First-principles data

Formula; Space group; Case; Functional; Result
trigonal tungsten semicarbide; #162; -; TM; density of states within about 0.2 eV of the Fermi level 0.554 states/eV per atom
cubic LiZnSn; #216; -; SCAN+rVV10; "density of states within about 0.2 eV of the Fermi level 0.344 states/eV per atom; mean Fermi velocity 12.10 10⁵ m/s"
rhombohedral GeSi6C7; #160; fixed SnSi6C7 cell; TASK; computed smallest direct gap 3.866 eV
HfMnAu4; P4/mmm; at 16 GPa; HSE06 hybrid DFT; magnetic moment 0.7 μB per atom